First-principles data

Compound & Theory & Remark & Result \\
\hline
CdSiAs$_2$(110) on an AgGaSe$_2$(110) substrate, fit 3 & r²SCAN+rVV10 with HSE06 band edges & this method missed its lab check & valence band step from AgGaSe$_2$ to CdSiAs$_2$ 0.47 eV; conduction band step from AgGaSe$_2$ to CdSiAs$_2$ 0.53 eV \\
Pd$_3$P contact on β-Ga$_2$O$_3$(100) & r2SCAN meta-GGA & - & interfacial energy 1.64 J/m2 \\